Computed values

* Sc3GaAlN5 in Imm2, (010)-oriented surface, 8.8 Å film: vdW-DF-cx calculated smallest valence-to-conduction band gap at the same k-point 0.792 eV
* ZrPd2In, (110)-oriented slab, about 7 Å thick, with Ga for the outermost In: PBEsol mean nearest-neighbour distance 2.736 Å, height difference Δz between the highest and lowest atoms 4.764 Å, nearest-neighbour separation between a substitutional atom and the host film 2.812 Å
* TiSi3C4 in Amm2, Nb dopant on a Ti site (Nb_{Ti}), 1 in 6: r2SCAN (remark: doubtful: a missing or small moment may come from starting with too little spin, or none) calculated HOMO-LUMO gap 0.000 eV
* HfSnS3Se in Imm2, (110)-oriented surface, 5.2 Å film: TASK electron affinity χ 4.31 eV
* PNO in I2_12_12_1, neutral O self-interstitial (O_{i}), 48-atom cell: HSE06 calculated largest energy gap near the Fermi level 6.489 eV, calculated HOMO-LUMO gap 6.489 eV
* Y3LuN2Bi2 in Imma: r2SCAN E_f -1.51 eV/atom
* ZrOTe in P4/nmm, I dopant on a Te site (I_{Te}), 1 in 8: LMBJ maximum atom-resolved spin moment 0.125 μ_B
* La2Pt3AgSi4 in P-4m2, neutral Si vacancy (V_{Si}) (site 2 of 3), 40-atom cell: r2SCAN average outward displacement of the defect's nearest neighbors 0.060 Å, largest displacement of a host atom 0.098 Å
* HfTaC2 in R-3m, neutral C vacancy (V_{C}), 28-atom cell: rev-vdW-DF2 density of states N(E) averaged over approximately EF ± 0.4 eV 0.256 states/eV per atom
* VCu2 in P6/mmm: OFR2 density of states N(E) averaged over approximately EF ± 0.2 eV 0.388 states/eV per atom, average vF 3.776 10⁵ m/s
* La4Cu4S7O in R3m: PBEsol0 median of the optical transition energies 6.869 eV
* TaTe3 in P2_1/m, neutral Ta self-interstitial (Ta_{i}), 32-atom cell, Ta-rich: LDA (remark: doubtful: it includes the strain energy of another functional's geometry) ΔEf 1.00 eV
* Ba2YB2O6Cl in P2_1/m, neutral B vacancy (V_{B}) (site 1 of 2), 48-atom cell, from the pure elements: HSE06 (remark: doubtful: it includes the strain energy of another functional's geometry) ΔEf 9.64 eV
* In3Ga2Al2Sb7 in Cm, neutral Ga antisite on the Sb site (Ga_{Sb}) (site 4 of 7), 42-atom cell, from the pure elements: PBEsol+D3 (remark: doubtful: it includes the strain energy of another functional's geometry) ΔEf 1.64 eV
* LaCoPb2Si in Fmm2: HSE06 calculated energy gap 0.00 eV
* Cd4Hg6Se4Te5S in Pm: r2SCAN E_f -0.38 eV/atom
* YRhPdIn in F-43m, (110)-oriented surface, 9.4 Å film: MGGAC density of states N(E) averaged over approximately EF ± 0.2 eV 0.527 states/eV per atom
* Ag2Cu2In in R-3m, (10-11)-oriented surface, 10.0 Å film: HSE12s (remark: doubtful: it includes the strain energy of another functional's geometry) surface energy per unit area 0.48 J m-2
* AuSn in P4/mmm, (110)-oriented surface, 4.9 Å film: r2SCAN work function φ 4.38 eV
* Cu6CrO8 in Fm-3m, neutral F in an interstitial position (F_{i}), 30-atom cell: PBEsol largest displacement of a host atom 0.100 Å
* ErSCl in Pmmn: PET-OMat-S+D3(BJ) (machine-learned potential) atomic volume 25.7 Å3/atom
* SrCoO6At in P312, neutral O self-interstitial (O_{i}), 27-atom cell: DD-RSH-CAM (remark: doubtful) calculated largest energy gap near the Fermi level 3.146 eV
* BaMgAu2Zn2 in P-3m1, (10-10)-oriented surface, 11.7 Å film: r2SCAN (remark: doubtful) density of states N(E) averaged over approximately EF ± 0.2 eV 0.422 states/eV per atom
* inverse trirutile Cr2WO6 in P42/mnm, (100) surface, 6.8 Å film: HSE06 (remark: not the ground state) ionization potential (IP) 7.16 eV
* CoAu8 in I4/mmm, (100)-oriented surface, 17.4 Å film: EAM (force field) (remark: not the ground state) surface energy per unit area 1.18 J m-2
* Sr2ZnGa3Al4 in P-4m2, neutral Ga antisite on the Al site (Ga_{Al}) (site 1 of 3), 40-atom cell, from the pure elements: PBEsol ΔEf -0.08 eV
* BaMn3As3 in P6_3/m, (0001)-oriented surface, 4.1 Å film: PBEsol surface energy per unit area 1.06 J m-2
* NiB2SiO6 in R-3, Bi substituting for Ni, 1 in 7: r2SCAN unit-cell parameter a 4.523 Å, unit cell dimension c 14.24 Å, ⟨d⟩ from the doped site to its 6 NNs 2.302 Å, change in cell volume per atom 4.569 %
* KSrBr3 in R-3, Se dopant on a Br site (Se_{Br}), 16.7% Se: PBEsol+SOC total magnetic moment per cell 0.945 μ_B, maximum atom-resolved spin moment 0.468 μ_B, maximum magnitude of the site-projected orbital moment 0.085 μ_B
* SrPtSi in P4/nmm: r2SCAN density of states N(E) averaged over approximately EF ± 0.4 eV 0.572 states/eV per atom
* Na3Sr2CaSb2Bi in Amm2, (010)-oriented surface, 7.0 Å film: HSE06 electron affinity χ 2.45 eV
* Ca5Ge3H in Fmmm, Bi dopant on a Ge site (Bi_{Ge}) (9-fold site), 1 in 12: LDA substitution energy E_sub -0.52 eV